Calculated properties

- monoclinic WMoSi4 in C2/m, neutral Vac_{Si} (next to 2 Mo, 5 Si and 3 W), 36-atom cell, chemical potentials of the pure elements: PET-OMAD-S (machine-learned potential) formation energy 2.24 eV